Simulation summary

We ran r²SCAN+U on the (112) surface of Ni2O(SO4) in I41/amd and found that its ionization potential is 5.9 eV. When Mn2ZnN in Cmcm (double counting: fixed, bands: r2scan, kelvin: 600) is calculated with r²SCAN+DMFT at 600 K with a fixed double counting, the magnetic ions' share of the states at the poorer edge of the gap by DMFT, taken as 0 if there is no gap or a wide band sets it is 0.00 % and the mean lasting moment of the Mn atoms by DMFT is 2.53 μB. We ran r²SCAN+rVV10 on RhSi in Pnma and found that its density is 8.02 g/cm³, its cohesive energy is 6.17 eV/atom and its states at Fermi level is 0.261 per eV per atom. Measurements on RhSi (Pnma) find a density of 8.071 g/cm³ (MnP type, X-ray density). We ran DFT (r2SCAN) on Mg3PtAg2 in P-3m1 and found that its formation energy is -0.5 eV per atom. We ran hybrid DFT (HSE06) on La3Mn2S6Cl in P21 and found that its calculated band gap is 2.9 eV. We ran G0W0 from r²SCAN on PbSb2O6-type CaSb2O6 in P-31m and found that its least direct gap by G0W0 from r2SCAN is 5.92 eV and its excess of the least direct gap over the band gap by G0W0 from r2SCAN is 0.33 eV. We ran r²SCAN+U+rVV10 on sarcopside-type Ni3(PO4)2 in P21/c and found that its formation energy is -2.0 eV per atom. When Ba4FeNbO8 in P21/c is calculated with r²SCAN+U, the formation energy is -2.9 eV per atom. We ran AFQMC on cohesion (with the RPA's size correction) on Mg4Te3Se in P-4m2 and found that its share of the cohesive energy that comes from correlation is 31 %. When the (101) facet of (HI)(I2) in P21/c is calculated with r²SCAN+rVV10, the surface energy is 0.1 J/m². When SbB3O6 in C2 is calculated with hybrid DFT (HSE06), the calculated least direct gap is 5.85 eV. We ran r²SCAN+rVV10 on ordered CdTe0.8Se0.2 in R3m and found that its bulk modulus is 44 GPa.